B2GP-PLYP-D3(BJ)//ωB97X-D3(BJ) gives the F-loss channel forming CF2CBr⁻ in DEA to gaseous C2F3Br (parent molecule: bromotrifluoroethylene) (remark: not checked against measurements) a thermochemical threshold at 0 K of 2.42 eV.

transition-state theory on r2SCAN+rVV10 predicts that one Cl2 molecule in densified glassy SiO2 (passing through a ring of 8 Si and 8 O at one periodic cell's bottleneck, centred 2.12 Å from the nearest atom of the undisturbed structure, closest contact 2.65 Å between Cl of the gas and O of the glass) (remark: not checked against measurements; the glass is a bond-switching model; for the intact gas, which may also react with the glass; a lower path may be missing; uncertain by an order of magnitude or more; a real film may be far more permeable) has a log10 P at 25 °C for that cell (dilute-gas permeability P in mol/(m·s·Pa)) of -78.3, a log10 P at 200 °C for that cell (dilute-gas permeability P in mol/(m·s·Pa)) of -55.5, a log10 P at 400 °C for that cell (dilute-gas permeability P in mol/(m·s·Pa)) of -43.9 and a log10 P at 900 °C for that cell (dilute-gas permeability P in mol/(m·s·Pa)) of -32.1.

r2SCAN+rVV10 predicts that W(CO)6 adsorbed on hydroxylated wurtzite ZnO(10-10), with 3.0 terminal OH, 3.0 bridging OH and 3.0 H2O per nm² (coverage 0.75 per nm², intact) (remark: not checked against measurements) has an adsorption energy E_ads (negative = exothermic) of -0.58 eV.

r2SCAN ΔSCF on r2SCAN+rVV10 geometries gives a surface Mo atom (bonded to 10 Mo, and to F of the adsorbate; level with the adsorbate-free surface's top heavy atom; one of 4 alike) beside intact adsorbed MoF6 on clean Mo(110) (surface concentration Γ = 0.89 nm⁻²) (remark: its lab check passed, but had no case like this; at best metastable, as a reacted form is lower) a Mo 3d5/2 core-level binding energy (CLBE, Fermi-level reference, aligned to one measured peak) of 227.81 eV, a Mo 3d5/2 CLS relative to the substrate component of -0.09 eV, an initial-state contribution to the Mo 3d5/2 core-level shift relative to the substrate peak of 0.07 eV and a final-state relaxation term in BE(Mo 3d5/2) − BE(substrate Mo 3d5/2) of -0.16 eV.

transition-state theory on RPBE//r2SCAN+rVV10 predicts that the reaction BCl3 → BCl2* + Cl* (dissociative adsorption) on clean W(110) (1.13 nm² surface cell) (remark: r2SCAN+rVV10 missed its lab check on barriers) has a log10 k_ads→TS (k in s⁻¹) at 100 °C of 11.4 and a log10 k_ads→TS (k in s⁻¹) at 200 °C of 11.8.

LAK on r2SCAN geometries gives an O atom (bonded to 2 In, 1 Ga and 1 Zn; to 1 In, 1 Ga and 2 Zn without the defect; 2.58 Å from the defect) at an O vacancy holding one H (charge +1; as H on metal; the missing O was bonded to 2 In and 2 Zn; nearest metals In at 1.9 Å, Zn at 1.9 Å, In at 2.4 Å, Zn at 2.4 Å and Zn at 3.7 Å) in amorphous In-Ga-Zn-O (In:Ga:Zn = 2:1:3) (remark: such values missed their lab check; a learned potential made the glass; the sign means little, as η is near 1) a C_Q (e²qQ/h) of ¹⁷O of -3.47 MHz.

HSE06 on r2SCAN+rVV10 geometries gives Y substituting for Hf paired with an O vacancy at the 180° domain wall on (100) in polar orthorhombic (Pca2₁) HfO2 (with the tetragonal pattern reversed and the polar layers in register, charge +1, defect at (0, 0, 0) and (0.25, -0.25, -0.25) of the non-polar parent's cell, 3-fold O site, one defect per 51 Å² of wall, wall moving with oxygen crossing the cation plane) (remark: not checked against measurements; the defect changes its form as the wall passes; a layer can be half reversed, so the wall's places are only nominal; the wall slides freely from some places; uncorrected for its images' field, which can attract the wall) an overall barrier to wall passage through the defect, lower-barrier direction of 1.214 eV and an overall activation energy for the domain wall to cross the defect, harder direction of 1.379 eV.

transition-state theory on ωB97M-V//r2SCAN+rVV10 gives (cyclopentadienyl)tris(dimethylamido)hafnium adsorbed on a full inhibitor layer of trichloro(propyl)silane (bound by Si(nPr)Cl3 + H* → SiC3H7Cl2* + HCl; 2.5 per nm²), less one molecule per cell, on amorphous HfO2 with 6.7 OH/nm² (1.19 nm² supercell) (remark: not checked against measurements; one patch of a glass that a learned potential made; with estimated vibrations) an activation energy for molecular desorption from the Arrhenius equation at 250 °C of 1.13 eV, a 150 °C rate constant for desorption as the intact molecule, as log10(k/s⁻¹) of 5.6, a 250 °C rate constant for desorption as the intact molecule, as log10(k/s⁻¹) of 8.2 and a 350 °C rate constant for desorption as the intact molecule, as log10(k/s⁻¹) of 9.9.

r2SCAN with half a core hole predicts that an O atom (of a hydroxyl; neighbours In at 2.19 Å (which has 6 O), In at 2.20 Å (6 O); H at 0.983 Å; 0.98 Å from the defect) at interstitial H (charge +1; as a hydroxyl; nearest metals In at 2.4 Å, In at 2.8 Å, In at 2.8 Å, In at 2.9 Å and Ga at 3.0 Å) in amorphous In-Ga-Zn-O (In:Ga:Zn = 4:1:1) (remark: such values missed their lab check; a learned potential made the glass) has a change in oxygen K-edge X-ray absorption onset energy from that of the same atom without the defect of 2.02 eV and an O K-edge XAS spectral centroid relative to that of the same atom in the absence of the defect of 1.29 eV.

rev-vdW-DF2 gives Ta(N(CH3)2)2N adsorbed on N-terminated ε-TaN(10-11) a sum of net atomic Bader charges over the adsorbate of -0.73 e, a work-function difference between the surface with and without the adsorbate, one adsorbate per 1.12 nm² of -0.67 eV and a highest adsorbate normal-mode frequency (harmonic approximation) of 3022 cm⁻¹.

r2SCAN+rVV10 predicts that the etch step (*Ge)GeCl3 + HCl(g) → *GeH + GeCl4(g) (HCl breaking the last Ge-Ge back bond; once the site has reacted with 2 HCl) on Cl-terminated Ge(111) with one Cl per top-layer Ge atom (1.25 nm² surface cell) (remark: not checked against measurements; includes the strain of a crowded layer; other bonds change too) has a reaction energy at infinite separation of both reactants and products of -1.34 eV, a reaction energy to the adsorbed products, referenced to the separated reactants, excluding desorption of -1.80 eV and a desorption energy of the product molecule of 0.46 eV.

transition-state theory on optB88-vdW//r2SCAN+rVV10 predicts that the reaction Mo(CO)6 → MoC6O6(NH2)* (in which the surface's Si-N bond parts, with what it took from the surface in brackets) at a full inhibitor layer of CF3COOH (bound by CF3COOH + NH2* → C2O2F3* + NH3; 3.4 per nm²) on amorphous Si3N4 with 4.3 NH2 and 4.3 NH per nm² (1.16 nm² cell, gas at 10 Pa) (remark: not checked against measurements; its edge-sharing tetrahedra may be unusually reactive; one patch of a glass that a learned potential made; the slab has a lower form; with estimated vibrations) has a log k (base 10, k in s⁻¹) for the surface reaction from the adsorbed state at 250 °C of -10.2.

r2SCAN+rVV10 predicts that the ligand transfer F* + BCl3 → Cl* + BFCl2, which hands Cl to a top Mg atom (originally bonded to 5 F) on (110)-oriented MgF2 surface (1.58 nm² surface cell) has a zero-point energy contribution to the adsorption energy prior to reaction of 0.03 eV.

r2SCAN + transition-state theory with a kT/h prefactor gives oxygen vacancy near the a-HfO2/a-In3GaZn2O8 interface (2.8 Å into the amorphous In3GaZn2O8 from interface 2, total charge +2, reaction: H in the O vacancy + H on a nearby anion → the vacancy + H2) (remark: one path at one site in one model; the reactants have a lower arrangement; not checked against measurements) a log10(k_forward [s⁻¹]), ZPE included, at 125 °C of 7.1 and a log10(k_forward [s⁻¹]), ZPE included, at 400 °C of 9.7.

PBEsol ΔSCF on r2SCAN geometries predicts that a complex of O in an interstitial position and O in an interstitial position in 4H-SiC (P63mc) (4H polytype, charge 0, on the C site with 4 Si at 1.88 to 1.90 Å, atom: C with 2 O at 1.40 to 1.42 Å and 2 Si at 1.85 Å, 1.4 Å from the defect) (remark: such values missed their lab check) has a C 1s XPS chemical shift vs. the equivalent site in the defect-free crystal of 3.09 eV and a C 1s core-level shift with respect to the site-averaged pristine bulk value of 3.06 eV.

r2SCAN + Boltzmann transport predicts that NiSi (MnP-type) (001) plane, Si-terminated, no roughness or adsorbates (terminated with the top layer 0.59 Å above the next ((Ni)) layer, surface cell area 103 Å²) (remark: this method missed its lab check on pure metals; the bare face reconstructs in this cell) has a 1 - p (0 for a specular surface) of 0.427, a resistivity size-effect coefficient per surface, Δρ × t, thick-film limit, average over current directions of 7.55 μΩ cm nm, a thickness-normalized surface resistivity contribution, Δρ·t per surface, thick film, [010] current direction of 8.83 μΩ cm nm, a thickness-normalized surface resistivity contribution, Δρ·t per surface, thick film, [100] current direction of 6.24 μΩ cm nm, a diffuse scattering fraction 1 - p before relaxation (0 for specular scattering) of 0.180 and a slope of film resistivity versus inverse thickness per surface, thick-film limit, if surface scattering were fully diffuse of 17.67 μΩ cm nm.

scalar-relativistic ωB97M-V predicts that a pair of neutral Cu and Se atoms in vacuum (CM-frame energies, classical scattering off the repulsive wall of the lowest electronic state found) (remark: not checked against measurements) has an elastic momentum-transfer cross section Qm at 100 eV of 3.61 Å², an elastic momentum-transfer cross section Qm at 300 eV of 2.32 Å², an elastic momentum-transfer cross section Qm at 1000 eV of 1.30 Å² and an elastic momentum-transfer cross section Qm at 3000 eV of 0.662 Å².

PBEsol ΔSCF on r2SCAN+rVV10 geometries gives a Cl atom (bonded to Si, and to Ti of the surface; one of 2 alike) of intact adsorbed SiCl4 on clean (001) face of TiSi2 in the C54 structure (surface concentration Γ = 0.64 nm⁻²) (remark: not checked against measurements; the thin slab distorts; the surface is metastable, as it has a lower form; at best metastable, as a reacted form is lower) a ΔBE(Cl 2p3/2) vs. Cl bonded to Si in SiCl4(g) (adsorbate-free surface work function Φ added) of -1.98 eV.

rev-vdW-DF2 + harmonic transition-state theory gives O diffusion from a deeper to a shallower site at Al/Sc-terminated Al3Sc(111) (1.1 O/nm², subsurface (≤ 2.15 Å deep) → surface, most stable site of each) (remark: not checked against measurements) a log10 k (k in s⁻¹) at 200 °C of 9.1, a log10 k (k in s⁻¹) at 300 °C of 9.8 and a log10 k (k in s⁻¹) at 400 °C of 10.3.

DD-r2SCAN + one-dimensional multiphonon theory with HSE06 coupling predicts that an O vacancy defect in monoclinic Ga2O3 (3-fold Ga-coordinated O site, mean distance 1.91 Å, total magnetic moment 0 μB for q = +2 and 1 μB for q = +1, metastable configuration for q = +2) (remark: one charge is never the lowest (negative U); one vibration describes it poorly; from an extrapolated curve; other routes probably dominate; near or past the s-wave limit, so it only shows fast capture; such values missed their lab check badly, and real capture can be far faster) has a σn (direct multiphonon, 300 K, q = +2) of 3.6e-12 cm².

DFT-r2SCAN predicts that an interstitial Tl atom in organosilicate glass (SiCOH) with 25% CH2 bridges (charge state q = +3, lowest-energy site per supercell, averaged over supercells) (remark: the glass is a bond-switching model) has a Bader charge on the Tl atom of 0.90 e and a total magnetisation of 0 μB.

scalar-relativistic LDA gives a pair of neutral He and Hf atoms in vacuum (lowest-energy state found, with respect to the isolated atoms) (remark: not checked against measurements; lacks spin-orbit coupling, which matters here) a V(r = 3.25 Å) of 0.006 eV.

RPBE//rev-vdW-DF2 predicts that the reaction SiCl* + H* → HCl* + Si* on Si-terminated tetragonal MoSi2(112) precovered with 7.3 Si per nm² (1.24 nm² cell) (remark: the barrier may be too high, as the path starts above the reactants' lowest state; the surface itself rearranges; the layer rearranges into a lower form than its reference; the search may have missed a lower arrangement of the layer) has a change in transition-state energy from the clean surface, with both energies relative to the gas of 0.62 eV.

r2SCAN on r2SCAN+rVV10 geometries predicts that a free-standing (111) film of 5 cation layers cut from non-polar orthorhombic (Pbcn) ZrO2 (indexed on a 5.0 × 5.6 × 5.2 Å cell, with 2 H2O taken up on each face per 48 Å² cell) (remark: the same calculation in r2SCAN+rVV10 missed its lab check; the Pbcn crystal isn't quite a minimum; it may have no barrier to the lower form; only metastable) has a surface formation energy (mean of both faces, relative to the crystal and free H2O at 0 K) of 0.2 J/m2 and a mean H2O uptake energy per molecule, relative to the adsorbate-free film (negative if downhill) of -1.645 eV.

DFT-r2SCAN gives a Zn atom (bonded to 4 O; 3.87 Å from the defect) at interstitial H (charge -1; as a hydroxyl; nearest metals Zn at 2.4 Å, In at 2.6 Å, In at 3.0 Å, Ga at 3.2 Å and Ga at 3.2 Å) in amorphous InGaZnO4 of low density (5.24 g/cm³) (remark: such values missed their lab check; a learned potential made the glass; metals trap two of the electrons, and in HSE06 such forms are almost never as stable as charge +1; includes a lasting rearrangement of the glass; the sign means little, as η is near 1) a ⁶⁷Zn NQCC (C_Q) of 25.1 MHz and an EFG asymmetry parameter η of 0.92.

harmonic transition-state theory on RPBE//rev-vdW-DF2 gives the reaction SiI3CH3* → CH3* + SiI3* on Si-terminated tetragonal WSi2(112) (remark: only an estimate, as no saddle converged) a base-10 logarithm of the per-site reverse rate constant in s⁻¹ at 300 °C and unit coverages of -10.4 and a base-10 logarithm of the reactive sticking coefficient at 300 °C of -19.1.

DFT-r2SCAN predicts that Al-site Mn at the commensurate RuAl(110)/TiN(111) heterointerface, Ti-terminated on the TiN side (1 solute per 1.64 nm², 13:21 surface unit cell match, twist angle 11.3°, TiN strain 1.7% and -1.2%) (remark: this method missed its lab check; an idealized interface, with no sites tried inside the TiN; the conductor would break within itself first) has a Rice-Wang change in work of separation per solute atom, solute on the RuAl fracture surface (negative if embrittling) of -0.03 eV and a W_sep(segregated) − W_sep(clean) per unit area, solute on the RuAl fracture surface of 0.00 J/m2.

r2SCAN+rVV10 predicts that rutile TiO2 with 1 Dy for Ti and 1 F for O in 8 formula units (lowest arrangement found, stress-free, space group Cm, the ideal rutile cell's axes a ≤ b) (remark: not checked against measurements; undoped rutile TiO2 comes out much too soft; includes local shifts around the defects) has an average Ti polar off-centering along a of 0.051 Å, an average Ti polar off-centering along b of 0.051 Å, an avg. Ti polar shift ∥ c of 0.004 Å and an ionic contribution to the polarization based on formal charges of 12.9 μC/cm2.

rev-vdW-DF2 predicts that CH3 adsorbed on Ni-terminated δ-Ni2Si(100) (axes b < a < c) has a shortest interfacial C–Si bond, adsorbate C to surface Si of 1.97 Å, a shortest interfacial C–Ni bond, adsorbate C to surface Ni of 2.20 Å, a shortest interfacial H–Ni bond, adsorbate H to surface Ni of 1.79 Å and a length of the longest C-H bond within the adsorbed species of 1.15 Å.

DFT-r2SCAN predicts that Cu on Ga's site in zinc-blende GaAs (F-43m) (charge -2, atom: Ga with 4 As at 2.42 to 2.47 Å, 4.0 Å from the defect) has a net Bader charge on Ga in the ground state of 0.65 e and a Δq_Bader(Ga) relative to the pristine bulk of -0.02 e.

rev-vdW-DF2//PBE0-D3(BJ) predicts that the gas-phase reaction SiI3N(CH3)2 → SiIN(CH3)2 + I2 (remark: not checked against measurements) has a ΔHr(T = 298 K) of 235.4 kJ/mol.

DFT-r2SCAN predicts that a Zn atom (bonded to 4 O; 2.69 Å from the defect) at an O vacancy holding two H (charge 0; as two H on metals; the missing O was bonded to 1 In and 3 Zn; nearest metals Zn at 1.9 Å, Zn at 2.1 Å, Zn at 2.2 Å, In at 2.3 Å and Zn at 3.0 Å) in a-InZnO (In:Zn = 1:3) (remark: not checked against measurements; a learned potential made the glass; with the core hole its sign may differ) has an initial-state Zn 1s core-level binding energy shift relative to the Zn average in the defect-free film of -0.23 eV and an initial-state ΔBE(Zn 1s) vs. the same atom without the defect of -0.01 eV.